Simulation summary

| Formula | Symmetry | Case | Theory | Remark | Result |
|---|---|---|---|---|---|
| Bi2MgSr2 | Cmc21 | - | HSE06 | - | calculated least direct gap 1.01 eV |
| B8F32Ga7Mn | P1 | - | r²SCAN | - | shear modulus 6 GPa; Young's modulus 14 GPa |
| Bi2GeS4 | R-3m | Zn_i defect | a hydrogen-like model (on r2SCAN+rVV10's band mass) | a hydrogen-like estimate | defect's donor level, below the conduction-band bottom 0.00 eV; defect's deepest level, from the nearer band edge 0.00 eV |
| Mo15Os | Pm-3m | - | r²SCAN | - | surface energy of the lowest termination of the easiest face 2.94 J/m²; work function of the lowest termination of the easiest face 4.58 eV |
| Pb2Rb2Se3 | P21/c | - | DD-RSH-CAM with spin-orbit coupling | - | calculated band gap 1.84 eV |
| (30-32)-oriented BiLiNa surface | P-62m | - | r2SCAN+rVV10 | - | surface energy 0.52 J/m2 |
| (100)-oriented As2Rh surface | P21/c | - | r²SCAN | - | ionization energy 5.24 eV |
| MgO5Zn4 | P3m1 | - | DD-r2SCANH with spin-orbit coupling | - | excess of the least direct gap over the band gap by DD-r2SCANH 0.00 eV |
| (10-14)-oriented CCeNTh surface | R3m | - | r²SCAN | - | surface energy 0.90 J/m2 |
| pyrite-type GeN2 | - | - | HSE06 | - | calculated band gap 3.93 eV |
| AgGaTe3Zn | Cm | - | r2SCAN+rVV10 | no self-trapped carrier was found | hole self-trapping energy 0.00 eV |
| Ba4Ge2Se3Te5 | P1 | - | HSE06 | - | calculated band gap 1.46 eV |
| Cl2SSc2 | R-3m | - | r²SCAN | - | volume 21.4 Å³/atom |
| K4Se4Sn | Pnma | - | r2SCAN+rVV10 | - | volume 34.0 Å³/atom |
| AgAlGeSe4 | I-4 | (100) surface | r²SCAN | - | surface energy 0.59 J/m2 |
| (10-12)-oriented Hf3N4Y surface | P63/mmc | - | r²SCAN | - | surface energy 1.90 J/m2 |